Within HSE06 ΔSCF on r2SCAN+rVV10 geometries, a C atom (bonded to 3 H and C; one of 3 alike) of intact adsorbed AlEt3 on amorphous InGaZnO4 with 6.9 OH per nm² (coverage 0.86 per nm²) (remark: its lab check passed, but had no case like this; one small patch, and a learned potential made the glass; the surface is metastable, as it has a lower form; at best metastable, as a reacted form is lower) is found to have a core-level C 1s binding energy (from the vacuum level of the adsorbate-free surface, calibrated to one measured line) of 289.12 eV. Within r2SCAN+rVV10, the band of the antisymmetric deformation of CH3 bonded to C (mixed with the antisymmetric deformation of CH3 bonded to O; 2 modes per cell) at the reacting site after the step O-H* + Si(nPr)(OMe)3 → O-Si(nPr)(OMe)2* + MeOH on α-cristobalite SiO2(101) slab bearing 4.9 single silanols (≡Si-OH) per square nanometer of surface (A_cell = 1.6 nm²) (remark: the product may have lower forms) is found to have a share of the named motion in the band of 45 %.